DFT results

Ti$_2$ZrPb$_3$O$_9$ (Cmm2), neutral O monovacancy (next to 1 Ti), pure-element reservoirs, 30-atom supercell
functional: MACE-MPA-0 (machine-learned potential)
E$_{form}$: 5.29 eV

Ta2WMoSe8 (Pmm2), neutral Se vacancy (next to 2 Ta and 1 W), 24-atom cell, from the pure elements
functional: PET-OMat-S (machine-learned potential)
remark: doubtful: it includes the strain energy of another functional's geometry
E$_{form}$: 2.77 eV

ordered W$_{0.5}$Mo$_{0.5}$Si$_2$ (P4/mmm), neutral Si-on-Mo antisite, pure-element reservoirs, 24-atom supercell
functional: MACE-MPA-0 (machine-learned potential)
E$_{form}$: 4.85 eV

Al$_2$MgS$_2$Se$_2$ (I4$_1$md), neutral native Mg interstitial, pure-element reservoirs, 28-atom supercell
functional: MACE-MPA-0+D3(BJ) (machine-learned potential)
E$_{form}$: 0.53 eV